Computed values

| crystal | symmetry | system | method | remark | result |
|---|---|---|---|---|---|
| HfZrO₄ | Pc | substitutional N impurity at the O site, on the O sublattice with 2 Hf and 1 Zr neighbours, average bond length 2.11 Å, total magnetization 1 μB for q = +2 and 0 μB for q = +1, in a metastable structure at q = +1 | HISS | this method missed its lab check | (2+/+) charge transition level above the VBM 2.80 eV; (2+/+) charge transition level below the CBM 3.70 eV |
| B-Nb2O5 | C2/c | interstitial W | HSE06 | a lower state may be missing; spin-orbit coupling matters here, and is left out; less sure for a partly filled d or f shell; the host's gap is unsure; this method missed its lab check | (2+/0) charge transition level above the VBM 3.54 eV; (2+/0) charge transition level below the CBM 0.54 eV |